DFT results

Formula, Space group, Case, Functional, Remark, Result
platinum dialuminide, No. 225, Pt on Al's site paired with one Al vacancy, r2SCAN meta-GGA, not checked against measurements; its lowest form is 2 × Al vacancy plus Pt interstitial; a lower path may exist, activation volume for migration 6.2 Å³; effective attempt frequency ν* from the Vineyard formula 17 THz; magnitude of the unstable-mode frequency at the saddle point 2.9 THz
Pd2Al3, No. 164, Pd vacancy, r2SCAN meta-GGA, not checked against measurements; a lower path may exist, "activation volume of migration along the c axis 8.1 Å³; effective attempt frequency from the Vineyard formula, c direction 8.0 THz; unstable-mode frequency (magnitude) at the saddle point for diffusion along [001] 3.6 THz"
ZrAl, Cmcm, interstitial Al, r2SCAN meta-GGA, not checked against measurements, "migration volume along a -1.7 Å³; effective attempt frequency ν* from the Vineyard formula, a direction 23 THz; magnitude of the unstable-mode frequency at the saddle point along the a direction 1.6 THz"
Al2Ti, Cmmm, "Ti vacancy, with the a axis shorter than b", r2SCAN meta-GGA, not checked against measurements; uses lower magnetic states in which it wasn't relaxed, "migration volume along a 4.4 Å³; effective attempt frequency ν* from the Vineyard formula, a direction 47 THz; magnitude of the unstable-mode frequency at the saddle point along the a direction 3.8 THz"
HfAl, No. 63, Hf-Al divacancy, r2SCAN meta-GGA, not checked against measurements; a lower path may exist, "activation volume of migration along the c axis 1.3 Å³; effective attempt frequency from the Vineyard formula, c direction 17 THz; unstable-mode frequency (magnitude) at the saddle point for diffusion along [001] 3.6 THz"
hafnium disilicide, No. 63, Si on Hf's site paired with one Hf vacancy, r2SCAN meta-GGA, not checked against measurements; a lower path may exist, "migration volume along a 11.6 Å³; effective attempt frequency ν* from the Vineyard formula, a direction 4.3 THz; magnitude of the unstable-mode frequency at the saddle point along the a direction 0.8 THz"
nickel monosilicide, No. 62, Ni interstitial, r2SCAN meta-GGA, not checked against measurements, "activation volume of migration along the c axis 3.1 Å³; effective attempt frequency from the Vineyard formula, c direction 64 THz; unstable-mode frequency (magnitude) at the saddle point for diffusion along [001] 4.1 THz"
OsSi, Pm-3m, interstitial Si, r2SCAN meta-GGA, not checked against measurements; uses lower magnetic states in which it wasn't relaxed, activation volume for migration 0.0 Å³; effective attempt frequency ν* from the Vineyard formula 2.0 THz; magnitude of the unstable-mode frequency at the saddle point 2.0 THz
AuAl, No. 11, "Al interstitial, β = 92°", r2SCAN meta-GGA, not checked against measurements; a lower path may exist, migration activation volume across (100) 4.3 Å³; ν* (Vineyard) for the hop across (100) 6.1 THz; magnitude of the imaginary frequency at the saddle point across (100) 2.2 THz
Al8Mo3, C2/m, "Al on Mo's site paired with one Mo vacancy, cell with β = 101°", r2SCAN meta-GGA, not checked against measurements; a lower path may exist; uses lower magnetic states in which it wasn't relaxed; the path runs obliquely to this direction, activation volume of migration along the c axis 6.9 Å³; unstable-mode frequency (magnitude) at the saddle point for diffusion along [001] 4.8 THz
Cu3Al, Pmmn, "Cu-Al divacancy, with the a axis shorter than b", r2SCAN meta-GGA, not checked against measurements; its lowest form is 2 × Cu vacancy plus Cu on Al's site; a lower path may exist, "saddle-point volume minus initial-state volume for a jump along b 2.7 Å³; effective attempt frequency ν* from the Vineyard formula, b direction 9.4 THz; absolute value of the imaginary vibrational frequency of the transition state for the hop along b 3.6 THz"
dihafnium silicide, No. 140, Si on Hf's site paired with one Hf vacancy, r2SCAN meta-GGA, not checked against measurements; a lower path may exist, "migration volume in the basal plane 3.8 Å³; effective attempt frequency from the Vineyard formula, within the basal plane 8.9 THz; unstable-mode frequency (magnitude) at the saddle point for a jump in the ab plane 0.8 THz"
ScAl, Pm-3m, interstitial Al, r2SCAN meta-GGA, not checked against measurements, activation volume for migration 4.1 Å³; effective attempt frequency ν* from the Vineyard formula 14 THz; magnitude of the unstable-mode frequency at the saddle point 1.8 THz
titanium monosilicide, No. 62, Si interstitial, r2SCAN meta-GGA, not checked against measurements, "migration volume along a 3.0 Å³; effective attempt frequency ν* from the Vineyard formula, a direction 4.4 THz; magnitude of the unstable-mode frequency at the saddle point along the a direction 2.0 THz"
zirconium disilicide, No. 63, Zr interstitial, r2SCAN meta-GGA, not checked against measurements; a lower path may exist, "saddle-point volume minus initial-state volume for a jump along b 11.1 Å³; effective attempt frequency ν* from the Vineyard formula, b direction 13 THz; absolute value of the imaginary vibrational frequency of the transition state for the hop along b 2.7 THz"
Al5W, No. 182, Al on W's site paired with one W vacancy, r2SCAN meta-GGA, not checked against measurements; its lowest form is Al vacancy plus 2 × Al on W's site; uses lower magnetic states in which it wasn't relaxed, "migration volume in the basal plane 4.9 Å³; effective attempt frequency from the Vineyard formula, within the basal plane 950 THz; unstable-mode frequency (magnitude) at the saddle point for a jump in the ab plane 3.0 THz"
pentamolybdenum trisilicide, No. 140, Mo on Si's site paired with one Si vacancy, r2SCAN meta-GGA, not checked against measurements; a lower path may exist, "migration volume in the basal plane 5.0 Å³; effective attempt frequency from the Vineyard formula, within the basal plane 86 THz; unstable-mode frequency (magnitude) at the saddle point for a jump in the ab plane 2.7 THz"
Al3Ir, No. 194, Al vacancy, r2SCAN meta-GGA, "not checked against measurements; the crystal distorts easily, so it may depend on the cell", "migration volume in the basal plane 0.0 Å³; effective attempt frequency from the Vineyard formula, within the basal plane 1.2 THz; unstable-mode frequency (magnitude) at the saddle point for a jump in the ab plane 1.6 THz"
yttrium monosilicide, No. 63, Y-Si divacancy, r2SCAN meta-GGA, not checked against measurements; a lower path may exist; uses lower magnetic states in which it wasn't relaxed, "saddle-point volume minus initial-state volume for a jump along b -2.9 Å³; effective attempt frequency ν* from the Vineyard formula, b direction 570 THz; absolute value of the imaginary vibrational frequency of the transition state for the hop along b 4.4 THz"
OsAl, No. 221, Al vacancy, r2SCAN meta-GGA, not checked against measurements; its lowest form is Os vacancy plus Os on Al's site; uses lower magnetic states in which it wasn't relaxed, activation volume for migration 0.3 Å³; effective attempt frequency ν* from the Vineyard formula 45 THz; magnitude of the unstable-mode frequency at the saddle point 2.3 THz
copper dialuminide, No. 140, Al interstitial, r2SCAN meta-GGA, not checked against measurements; its lowest form is Al on Cu's site plus Cu interstitial, "migration volume in the basal plane 3.2 Å³; effective attempt frequency from the Vineyard formula, within the basal plane 4.2 THz; unstable-mode frequency (magnitude) at the saddle point for a jump in the ab plane 2.4 THz"
W5Si3, I4/mcm, Si on W's site paired with one W vacancy, r2SCAN meta-GGA, not checked against measurements; a lower path may exist, "migration volume in the basal plane 4.4 Å³; effective attempt frequency from the Vineyard formula, within the basal plane 90 THz; unstable-mode frequency (magnitude) at the saddle point for a jump in the ab plane 1.9 THz"
tantalum disilicide, No. 180, Ta on Si's site paired with one Si vacancy, r2SCAN meta-GGA, not checked against measurements, "migration volume in the basal plane 3.5 Å³; effective attempt frequency from the Vineyard formula, within the basal plane 3.7 THz; unstable-mode frequency (magnitude) at the saddle point for a jump in the ab plane 2.2 THz"
hafnium monosilicide, No. 62, Hf interstitial, r2SCAN meta-GGA, not checked against measurements; its lowest form is Hf on Si's site plus Si interstitial; a lower path may exist, "saddle-point volume minus initial-state volume for a jump along b -1.4 Å³; effective attempt frequency ν* from the Vineyard formula, b direction 7.0 THz; absolute value of the imaginary vibrational frequency of the transition state for the hop along b 1.4 THz"